DFT results

When threefold-coordinated oxygen vacancy adjacent to Mg in polar HfO₂ at Δμ(O) = −3.9 eV is calculated with VASP (PBEsol, Makov-Payne), the vertical trap depth of the first electron is 2.10 eV and the BE is 1.67 eV. When O_3c vacancy with one Ge neighbor in ZrO₂ under Δμ(O) = −3 eV is calculated with our DFT code (r2SCAN, Freysoldt), the vertical trap depth of the first electron is 3.18 eV, the effective correlation energy U is -0.468 eV and the BE is 0.496 eV.